DFT results

At the r²SCAN level, AsSeY2 in P4/mmm shows a magnetic moment of 0.00 μB/atom.